Computed values

Compound	Space group	System	Functional	Result
Pb4SnS4Se	#166	(0001) in-plane biaxial strain of -1%	GAM	lowest ω_opt(Γ) (< 0 if imaginary) -65.19 cm⁻¹
Rb2AgIrCl6	P-3m1	-	PET-OMat-S (machine-learned potential)	lowest ω_opt(Γ) (< 0 if imaginary) 30.22 cm⁻¹
InAl2PAs2	#44	at 0.5 gigapascals	r²SCAN	lowest ω_opt(Γ) (< 0 if imaginary) 80.29 cm⁻¹; lattice thermal conductivity (κxx + κyy + κzz)/3 at 300 K 27.89 W/mK; orientation-averaged phonon thermal conductivity at 300 K for isotopically pure material 27.94 W/mK
CaLaS2F	#129	-	r²SCAN	lowest ω_opt(Γ) (< 0 if imaginary) -25.63 cm⁻¹
magnesium mercury zinc telluride (Mg2HgZn3Te6)	#156	-	GGA-PBEsol	lowest ω_opt(Γ) (< 0 if imaginary) 17.93 cm⁻¹
CsCl-type CoSi	Pm-3m	+0.5% uniaxial strain along [001]	HSE12s	lowest ω_opt(Γ) (< 0 if imaginary) 273.4 cm⁻¹
ordered Sc0.5In0.25Al0.25N	#12	-	r²SCAN	lowest ω_opt(Γ) (< 0 if imaginary) 154.1 cm⁻¹
cobalt carbide (Co2C)	#58	(001) in-plane biaxial strain of -0.75%	r²SCAN	lowest ω_opt(Γ) (< 0 if imaginary) 144.5 cm⁻¹